According to r²SCAN+rVV10, indium magnesium zinc oxide glass (In0.61Mg0.2Zn0.19O1.305) (remark: a learned potential made the glass) has a density of 6.026 g/cm³, a Young's modulus of 111 GPa, a mean coordination of the cations of 5.13, a mean bond length of 2.106 Å and a formation energy of -1.92 eV/atom.
According to r²SCAN with HSE06's shift, Se-Ge-Te glass (17 at.% Ge and 11 at.% Te, balance Se) (remark: a learned potential made the glass) has a refractive index at 1550 nm of 2.689.
According to r²SCAN with HSE06's shift, S-Se-Ge-Sn glass (28 at.% Se, 21 at.% Ge and 6 at.% Sn, balance S) (remark: a learned potential made the glass; this method failed a lab check: Tauc gap, between like materials) has a calculated Tauc gap of 1.86 eV.
According to r²SCAN with HSE06's shift, silicon lanthanum calcium oxide glass (Si0.58La0.3Ca0.12O1.73) (remark: a learned potential made the glass) has a refractive index at 633 nm of 1.728.
According to r²SCAN with HSE06's shift, Te-Sb-Ge-Se glass (16 at.% Sb, 15 at.% Ge and 7 at.% Se, balance Te) (remark: a learned potential made the glass) has a refractive index at 1550 nm of 4.621.
According to r2SCAN meta-GGA, glassy Fe-B (26 at.% B, balance Fe) (remark: a learned potential made the glass) has a density of 7.238 g/cm³, a mean coordination of 12.1, a mean bond length of 2.437 Å and a formation energy of -0.0106 eV/atom.
According to r²SCAN+rVV10, amorphous In65Zn25Hf10 oxide (remark: a learned potential made the glass) has a density of 6.913 g/cm³, a Young's modulus of 105 GPa, a mean coordination of the cations of 5.33, a mean bond length of 2.121 Å and a formation energy of -1.96 eV/atom.
According to r²SCAN with HSE06's shift, Ta-Nb-O glass (cation ratio Ta:Nb = 55:45) (remark: a learned potential made the glass) has a calculated Tauc gap of 4.33 eV and a refractive index at 633 nm of 2.096.
According to r²SCAN+rVV10, Si-Na-O glass (cation ratio Si:Na = 80:20) (remark: a learned potential made the glass) has a density of 2.344 g/cm³, a Young's modulus of 62.1 GPa, a mean coordination of the cations of 4.23, a mean bond length of 1.828 Å and a formation energy of -2.89 eV/atom.
According to r²SCAN+rVV10, hafnium aluminum tantalum oxide glass (Hf0.58Al0.25Ta0.17O1.96) (remark: a learned potential made the glass) has a density of 8.055 g/cm³, a Young's modulus of 144 GPa, a mean coordination of the cations of 5.93, a mean bond length of 2.034 Å and a formation energy of -3.47 eV/atom.
At the r2SCAN meta-GGA level, hafnium zirconium scandium oxide glass (Hf0.44Zr0.39Sc0.17O1.915) (remark: a learned potential made the glass) shows a static dielectric constant of 20.2.
At the r²SCAN+rVV10 level, Sb-Se glass (43 at.% Se, balance Sb) (remark: a learned potential made the glass) shows a density of 5.586 g/cm³, a Young's modulus of 24.6 GPa, a mean coordination of 2.74, a mean bond length of 2.739 Å and a formation energy of -0.0837 eV/atom.
According to r²SCAN with HSE06's shift, amorphous Zr72Nb28 oxide (remark: a learned potential made the glass) has a calculated Tauc gap of 4.36 eV and a refractive index at 633 nm of 2.240.
According to HSE06 hybrid DFT, Te-Ge-Se-Si glass (18 at.% Ge, 13.1 at.% Se and 9 at.% Si, balance Te) (remark: a learned potential made the glass) has a calculated gap without tail states of 1.51 eV.
According to r²SCAN with HSE06's shift, Sb-Te-Se-Sn glass (29 at.% Te, 26 at.% Se and 6 at.% Sn, balance Sb) (remark: a learned potential made the glass) has a refractive index at 1550 nm of 4.594.
At the r2SCAN meta-GGA level, amorphous Ti63Hf20La17 oxide (remark: a learned potential made the glass) shows a static dielectric constant of 25.6.
According to r2SCAN meta-GGA, silicon boron magnesium oxide glass (Si0.5B0.39Mg0.11O1.695) (remark: a learned potential made the glass) has a static dielectric constant of 4.06.
According to r²SCAN with HSE06's shift, Te-As-Ga glass (16 at.% As and 10 at.% Ga, balance Te) (remark: a learned potential made the glass) has a refractive index at 1550 nm of 4.555.
According to r²SCAN with HSE06's shift, tantalum lanthanum oxide glass (Ta0.54La0.46O2.04) (remark: a learned potential made the glass) has a calculated Tauc gap of 4.98 eV and a refractive index at 633 nm of 2.064.
At the r²SCAN+rVV10 level, C:H glass (9 at.% H, 2.276 g/cm3) (remark: a learned potential made the glass) shows a Young's modulus of 275 GPa, a mean coordination of 3.16, a mean bond length of 1.452 Å, a formation energy of 0.538 eV/atom and a pressure of 3.7 GPa.
According to r²SCAN+rVV10, titanium niobium oxide glass (Ti0.52Nb0.48O2.24) (remark: a learned potential made the glass) has a density of 4.319 g/cm³, a Young's modulus of 98.5 GPa, a mean coordination of the cations of 5.71, a mean bond length of 1.958 Å and a formation energy of -3.05 eV/atom.
According to r2SCAN meta-GGA, tin zinc gallium indium oxide glass (Sn0.56Zn0.26Ga0.11In0.07O1.65) (remark: a learned potential made the glass) has a static dielectric constant of 14.0.
At the r2SCAN meta-GGA level, tin hafnium indium gallium oxide glass (Sn0.53Hf0.23In0.17Ga0.07O1.88) (remark: a learned potential made the glass) shows a static dielectric constant of 15.7.
At the r2SCAN meta-GGA level, S-Ge-Sb-Te glass (25 at.% Ge, 20 at.% Sb and 15 at.% Te, balance S) (remark: a learned potential made the glass) shows a static dielectric constant of 20.5.